Calculated properties

SCAN gives gallium bismide (space group P4/nmm, tetragonal) (remark: doubtful) a DOS near E_F (about ±0.2 eV) of 0.234 states/eV per atom.

DFT (PBEsol) gives GaAlNP (space group P3m1, trigonal) a bulk modulus K of 114 GPa.

Experimentally, PtS (P42/mmc) has a = 3.47, c = 6.12 Å (cooperite). r2SCAN meta-GGA predicts that PtS (space group P42/mmc) has a unit-cell parameter a of 3.496 angstrom and a lattice parameter c of 6.111 angstrom.

MACE-MPA-0 (machine-learned potential) gives the (100) face of ordered Zr0.5Ti0.5GeSi (space group C2, monoclinic) (thickness t = 4.4 Å) a surface formation energy of 1.25 J/m^2.

DFT (PBE) predicts that the (100) surface of TaNiSi2 (space group Pmn21) (4.1 Å film) has a calculated bandgap of 0.00 eV.

rev-vdW-DF2 predicts that a two-dimensional structure of ordered CrSe0.5Te0.5 (space group P4mm, tetragonal) (1 layer thick) (remark: doubtful) has a workfunction of 4.02 eV.

HSE06@PBE predicts that the (11-20) surface of Al2CO (space group P-6m2) (5.2 Å film) has an EA of 2.70 eV.

r2SCAN+SOC gives a N-on-S substitution (N_S) in cubic zinc(II) sulfide (1/16 substitution) (remark: doubtful) an energy of substitution of 3.42 eV.